First-principles data

[DFT-r2SCAN] excess bromine atom in a-WN, in one cell, at the most stable site, with nearby atoms W 2.55, W 2.73, N 2.79, N 2.81, W 2.84, N 2.88 Å away (remark: a most stable site has a host atom moved to another place, and a lower one may have been missed; a learned potential made the glass): wavenumber of the lowest of three localised bromine modes in a rigid host = 144 cm-1, ν_2 of Br (fixed host, ν_1 ≤ ν_2 ≤ ν_3) = 156 cm-1, highest of the three Br vibrational frequencies with host atoms fixed = 215 cm-1